Calculated properties

Within PET-OMat-S (machine-learned potential), Ni3CoSiGe (space group P-6m2, no. 187) is found to have a heat of formation of -0.3 eV/atom. Nb3TaAs2P2 (space group C2, no. 5) (+4.5% biaxial strain in the (001) plane) was studied in r2SCAN meta-GGA, where its unit-cell edge length a equals 5.014 Å, its b-axis lattice constant equals 12.13 Å, its unit cell dimension c equals 4.710 Å, its D_calc equals 7.787 g/cc, its average nearest-neighbor distance ⟨d_NN⟩ equals 2.568 Å and its shortest P–X distance (X in the first shell) equals 2.545 Å. Within WC, Nb2MoC (space group Cmcm, no. 63) (remark: doubtful: it includes the strain energy of another functional's geometry) is found to have a heat of formation of -0.1 eV/atom. Within PBEsol+DMFT, In3Rh (space group P4_2/mnm, no. 136) is found to have a long-time d-shell moment in the paramagnet (maximum over sites) of 0.023 μB, a largest equal-time local magnetic moment of any d shell of 1.128 μB and a quasiparticle mass enhancement 1/Z of 1.037. Within BEEF-vdW, In2Ag3 (space group Fddd, no. 70) (remark: doubtful: it includes the strain energy of another functional's geometry) is found to have a relative energy E_rel (reference: P-3m1 structure) of 5.59 meV/atom. C10H6N4O4 (space group Fmmm, no. 69) (at 1 GPa) was studied in PET-MAD-S 1.6+D3(BJ) (machine-learned potential), where its lowest optical phonon frequency at Γ (imaginary shown as negative) equals 94.40 cm^-1. Within MACE-MPA-0 (machine-learned potential), MoCrTi2 (space group P4/mmm, no. 123) (remark: without LO-TO splitting) is found to have a highest phonon wavenumber at q = 0 (without LO–TO splitting) of 227 cm^-1. Sn2LaKO6 (space group P4/mmm, no. 123) (+2.4% uniaxial strain along [100]) was studied in r2SCAN meta-GGA, where its electron effective mass m* equals 0.23 m_0. Within rev-vdW-DF2, Mo3SSe5 (space group Cm, no. 8) (-1.5% biaxial strain in the (001) plane) is found to have a calculated electronic band gap of 0.7 eV. BaCdAsF (space group P4/nmm) was studied in PBEsol+D3(BJ), where its electron effective mass m* equals 0.24 m_0. B6As (space group R-3m) (+2.25% shear strain between [0001] and [11-20]) was studied in MS2, where its electron effective mass m* equals 0.33 m_0. Within r2SCAN meta-GGA, Ge2Te3 (space group P1, no. 1) is found to have a heat of formation of 0.1 eV/atom. Ag2Ge4O9 (space group Pca2_1, no. 29) was studied in SevenNet-0 (machine-learned potential) (remark: without LO-TO splitting), where its highest phonon wavenumber at q = 0 (without LO–TO splitting) equals 806 cm^-1. Within WC, Ba3Sc2Bi4 (space group C2/m) (+1.5% biaxial strain in the (100) plane, other dimensions held) is found to have an electron effective mass m* of 1.11 m_0. Al2PAs (space group P3m1) was studied in GFN1-xTB (tight binding) (remark: without LO-TO splitting), where its highest phonon wavenumber at q = 0 (without LO–TO splitting) equals 418 cm^-1. Within DFT-LDA, Cd3SbBr3 (space group Pm, no. 6) (on the lattice of Cd3SbI3) is found to have a calculated electronic band gap of 0.2 eV. BaCdGeS4 (space group P21/m) was studied in r2SCAN meta-GGA, where its heat of formation equals -1.1 eV/atom. CoSc2Mg (space group P4/mmm, no. 123) was studied in r2SCAN meta-GGA, where its heat of formation equals -0.3 eV/atom. Within MACE-MPA-0 (machine-learned potential), Pb4CdSe5 (space group I4/mmm) is found to have a lowest optical phonon frequency at Γ (imaginary shown as negative) of -53.38 cm^-1. Within PBEsol+D3(BJ), PbCdCs2O4 (space group P1, no. 1) (remark: doubtful: it includes the strain energy of another functional's geometry) is found to have a heat of formation of -1.3 eV/atom. Within PET-OMat-S (machine-learned potential), AlGa3In4P8 (space group P-4m2, no. 115) (remark: without LO-TO splitting) is found to have a highest phonon wavenumber at q = 0 (without LO–TO splitting) of 421 cm^-1. Rh4La2Si4ON (space group P4/mmm, no. 123) was studied in WC, where its near-Fermi-level density of states (DOS, window half-width ≈ 0.4 eV) equals 0.400 states/eV per atom. Within r2SCAN meta-GGA, TaW6Co (space group P4/mmm) is found to have a calculated electronic band gap of 0.0 eV. Ga3Zn3Hf (space group R-3m, no. 166) (-1% biaxial strain in the (0001) plane) was studied in HSE06 hybrid DFT, where its mean atomic volume equals 18 Å³/atom.